| crystal | symmetry | system | measured | functional | remark | work function Φ [eV] |
|---|---|---|---|---|---|---|
| Fe4IrAl5 | - | (110) film, about 8 Å thick | - | HSE | doubtful | 4.69 |
| B2 VRu | Pm-3m | (110) surface, 8.4 Å film | - | rVV10 | - | 4.87 |
| La2SbSe | R-3m, No. 166 | (11-20) facet, 11.1 Å film | - | HSE | - | 2.84 |
| Y2SiSe | I41/amd, No. 141 | (101) facet, 10.3 Å film | - | r2SCAN+SOC | - | 3.34 |
| SrCaRhGa | R3m, No. 160 | (11-20) facet, 10.6 Å film | - | GGA-PBEsol | - | 3.09 |
| Ru3PtAl4 | R-3m | (11-20) surface, 8.4 Å film | - | GGA-PBEsol | - | 4.84 |
| BaAu3Si | R3m | (11-20) surface, 13.5 Å film | - | HSE03 | doubtful: the cells may differ in a second way, such as a distortion that only some of them made, so their differences needn't come from the stated change | 3.71 |
| RuRh3 | P63/mmc, No. 194 | (0001) facet, 8.6 Å film | - | HSE | - | 5.22 |
| Ru2Al3 | I4/mmm, No. 139 | (110) facet, 4.3 Å film | - | optB88-vdW | - | 4.84 |
| VIr2 | I41/amd, No. 141 | (001) facet, 5.8 Å film | - | DFT-LDA | - | 5.38 |
| Zr | Fm-3m, No. 225 | (110) facet, 7.9 Å film | Zr (phase not stated): work function = 4.1 eV (polycrystal, Richardson value with fitted prefactor, thermionic emission) | HISS | - | 3.14 |
| Zr2PS2 | R-3m, No. 166 | isolated sheet, 2 layers | - | BEEF-vdW | - | 5.78 |